Q: What does GGA-PBE give for cobalt [Fd-3m, No. 227]?
A: The density of electronic states g(E) within roughly 0.2 eV on either side of the Fermi level is 1.157 states/eV per atom, the spin polarization near the Fermi level is -74.82 %, the isotropic shear modulus μ (Hill approximation) is 80.77 GPa, the Hill Young's modulus E_H is 212.0 GPa, the maximum spin magnetic moment on a single atom is 1.811 Bohr magnetons and the energy relative to hcp is 195.6 meV atom⁻¹.
As measured, Co (P63/mmc) has a shear modulus of 80 GPa (298 K), a Young's modulus of 207 GPa (298 K) and an ordered moment of 1.72 μB (for Co, 0 K, neutron diffraction).

Task: estimate the DFT-LDA result for Ta2CSi [R-3m, No. 166].
Answer: density of electronic states g(E) within roughly 0.2 eV on either side of the Fermi level 0.655 states/eV per atom and average Fermi velocity 5.212 10⁵ m/s

Task: estimate the SCAN result for LaPd [Cmcm, No. 63].
Answer: density of electronic states g(E) within roughly 0.2 eV on either side of the Fermi level 0.725 states/eV per atom and average Fermi velocity 5.272 10⁵ m/s

Task: estimate the r²SCAN+rVV10 result for MgCu2 [I4/mmm] (-1.5% uniaxial strain along [100]).
Answer: density of electronic states g(E) within roughly 0.2 eV on either side of the Fermi level 0.302 states/eV per atom and average Fermi velocity 10.97 10⁵ m/s

Q: What does r²SCAN give for niobium phosphide [P63/mmc, No. 194] (from an initial WZ structure) (remark: doubtful: the k-mesh, or the interpolation on it, may be too coarse)?
A: The density of electronic states g(E) within roughly 0.2 eV on either side of the Fermi level is 0.513 states/eV per atom and the average Fermi velocity is 3.586 10⁵ m/s.

Task: estimate the revTPSS result for TaRu [P4/mmm].
Answer: density of electronic states g(E) within roughly 0.2 eV on either side of the Fermi level 0.981 states/eV per atom and average Fermi velocity 4.957 10⁵ m/s

Q: What does r²SCAN give for Zr2V3C2N3 [I4mm, No. 107] (lattice fixed to that of Zr2Nb3C2N3)?
A: The density of electronic states g(E) within roughly 0.2 eV on either side of the Fermi level is 0.608 states/eV per atom, the spin polarization near the Fermi level is 62.06 % and the maximum spin magnetic moment on a single atom is 1.731 Bohr magnetons.

Q: What does GGA-PBE give for CoFe [Pm-3m, No. 221]?
A: The density of electronic states g(E) within roughly 0.2 eV on either side of the Fermi level is 0.657 states/eV per atom, the spin polarization near the Fermi level is -55.30 % and the maximum spin magnetic moment on a single atom is 2.822 Bohr magnetons.
Measurements on it find an ordered moment of 2.8 μB (for Fe, ordered alloy, approximate, neutron diffraction and magnetization).

Q: What does r²SCAN give for HfTaGe2 [P4/mmm, No. 123]?
A: The density of electronic states g(E) within roughly 0.2 eV on either side of the Fermi level is 0.476 states/eV per atom, the average Fermi velocity is 5.348 10⁵ m/s, the isotropic shear modulus μ (Hill approximation) is 70.05 GPa, the Hill Young's modulus E_H is 180.7 GPa, the second-order elastic constant C11 is 231.3 GPa and the second-order elastic constant C12 is 150.3 GPa.

Q: What does DFT-LDA give for TaWS4 [P-6m2, No. 187] ((0001) in-plane biaxial strain of +1%)?
A: The density of electronic states g(E) within roughly 0.2 eV on either side of the Fermi level is 0.395 states/eV per atom.

Q: What does r²SCAN+D3(BJ) give for LiCdAuSn [F-43m, No. 216]?
A: The density of electronic states g(E) within roughly 0.2 eV on either side of the Fermi level is 0.216 states/eV per atom.

Q: What does r²SCAN give for InBBi2 [R3m, No. 160] (lattice fixed to that of InBSb2)?
A: The density of electronic states g(E) within roughly 0.2 eV on either side of the Fermi level is 0.206 states/eV per atom and the average Fermi velocity is 5.156 10⁵ m/s.

Q: What does GGA-PBEsol give for Hf3P2S3 [P-62m] (+3.6% uniaxial strain along [11-20])?
A: The density of electronic states g(E) within roughly 0.2 eV on either side of the Fermi level is 0.142 states/eV per atom and the tension-positive uniaxial stress is 6.682 GPa.

Task: estimate the r²SCAN result for auricupride (AuCu3) ((001) in-plane biaxial strain of +1.6%).
Answer: density of electronic states g(E) within roughly 0.2 eV on either side of the Fermi level 0.272 states/eV per atom, strain energy 2.300 meV atom⁻¹ and ⟨σ_∥⟩ (tension positive) 1.987 GPa

Task: estimate the GGA-PBEsol result for fcc ruthenium.
Answer: density of electronic states g(E) within roughly 0.2 eV on either side of the Fermi level 1.052 states/eV per atom, average Fermi velocity 6.941 10⁵ m/s, isotropic shear modulus μ (Hill approximation) 207.7 GPa, Hill Young's modulus E_H 518.3 GPa, second-order elastic constant C11 524.0 GPa and second-order elastic constant C12 252.1 GPa
When Ru (P63/mmc) is measured, the shear modulus is 168.6 GPa and the Young's modulus is 412 GPa (approximate).

Q: What does PW91 give for CdNiS2 [R3m, No. 160]?
A: The density of electronic states g(E) within roughly 0.2 eV on either side of the Fermi level is 0.712 states/eV per atom, the average Fermi velocity is 3.085 10⁵ m/s, the spin polarization near the Fermi level is -32.69 % and the maximum spin magnetic moment on a single atom is 0.784 Bohr magnetons.

Q: What does vdW-DF-cx give for TaGe [F-43m, No. 216] (external pressure of 4 GPa)?
A: The density of electronic states g(E) within roughly 0.2 eV on either side of the Fermi level is 0.779 states/eV per atom and the average Fermi velocity is 3.990 10⁵ m/s.

Q: What does GGA-PBE give for GeSi7 [R3, No. 146] (remark: doubtful)?
A: The density of electronic states g(E) within roughly 0.2 eV on either side of the Fermi level is 0.106 states/eV per atom.

Q: What does PW91 give for HfTiN2 [P4/mmm, No. 123] ((001) in-plane biaxial strain of +1%)?
A: The density of electronic states g(E) within roughly 0.2 eV on either side of the Fermi level is 0.412 states/eV per atom and the average Fermi velocity is 7.316 10⁵ m/s.

Task: estimate the r²SCAN result for Ta2Nb2CN3 [Cm, No. 8] ([100] axis strained uniaxially by -1.5%).
Answer: density of electronic states g(E) within roughly 0.2 eV on either side of the Fermi level 0.301 states/eV per atom, strain energy 2.459 meV atom⁻¹ and tension-positive uniaxial stress -4.702 GPa

Task: estimate the GGA-PBE result for IrCu [P-6m2] (on the lattice of CoCu).
Answer: density of electronic states g(E) within roughly 0.2 eV on either side of the Fermi level 0.925 states/eV per atom and average Fermi velocity 3.784 10⁵ m/s

Q: What does r²SCAN give for TlBiMo2O6 [Pmm2]?
A: The density of electronic states g(E) within roughly 0.2 eV on either side of the Fermi level is 0.256 states/eV per atom.

Task: estimate the GGA-PBE result for HfV2O6 [C222, No. 21] (↑↓↑↓ spin stacking of (110) planes).
Answer: density of electronic states g(E) within roughly 0.2 eV on either side of the Fermi level 0.617 states/eV per atom, maximum spin magnetic moment on a single atom 0.275 Bohr magnetons and energy relative to the ferromagnetically initialized configuration 114.0 meV per V atom

Task: estimate the GGA-PBE result for YRe2SiC [Cmcm, No. 63] ((001) in-plane biaxial strain of -2%).
Answer: density of electronic states g(E) within roughly 0.2 eV on either side of the Fermi level 0.467 states/eV per atom, strain energy 13.95 meV atom⁻¹ and ⟨σ_∥⟩ (tension positive) -7.246 GPa

Task: estimate the WC result for LiPd2Tl [I4/mmm, No. 139].
Answer: density of electronic states g(E) within roughly 0.2 eV on either side of the Fermi level 0.255 states/eV per atom and average Fermi velocity 9.653 10⁵ m/s

Q: What does DFT-LDA give for MnVPSb [P3m1] (at 2 GPa)?
A: The density of electronic states g(E) within roughly 0.2 eV on either side of the Fermi level is 0.634 states/eV per atom, the average Fermi velocity is 2.137 10⁵ m/s, the spin polarization near the Fermi level is -16.58 % and the maximum spin magnetic moment on a single atom is 1.783 Bohr magnetons.

Q: What does WC give for Mn3AuZn2 [Cmmm, No. 65] ([001] axis strained uniaxially by +0.8%)?
A: The density of electronic states g(E) within roughly 0.2 eV on either side of the Fermi level is 0.863 states/eV per atom, the spin polarization near the Fermi level is -55.52 % and the maximum spin magnetic moment on a single atom is 3.248 Bohr magnetons.

Q: What does DFT-LDA give for NbMoSe3Te [P3m1, No. 156] ((0001) in-plane biaxial strain of -1%)?
A: The density of electronic states g(E) within roughly 0.2 eV on either side of the Fermi level is 0.661 states/eV per atom.

Task: estimate the r²SCAN result for rock-salt indium antimonide [Fm-3m, No. 225].
Answer: density of electronic states g(E) within roughly 0.2 eV on either side of the Fermi level 0.609 states/eV per atom and average Fermi velocity 9.870 10⁵ m/s

Task: estimate the rSCAN result for Ba2LaIrO6 [R-3] (+2.4% biaxial strain in the (0001) plane).
Answer: density of electronic states g(E) within roughly 0.2 eV on either side of the Fermi level 0.276 states/eV per atom, spin polarization near the Fermi level -99.97 % and maximum spin magnetic moment on a single atom 1.209 Bohr magnetons

Q: What does PBE+U give for rock-salt europium monoxide ([111] axis strained uniaxially by -1%) (remark: doubtful: the result may owe much to the strain of another method's geometry)?
A: The density of electronic states g(E) within roughly 0.2 eV on either side of the Fermi level is 0.134 states/eV per atom and the spin polarization near the Fermi level is 99.71 %.

Q: What does r²SCAN give for VW2 [Fmmm, No. 69] ((001) in-plane biaxial strain of -1.6%)?
A: The density of electronic states g(E) within roughly 0.2 eV on either side of the Fermi level is 0.527 states/eV per atom and the average Fermi velocity is 6.488 10⁵ m/s.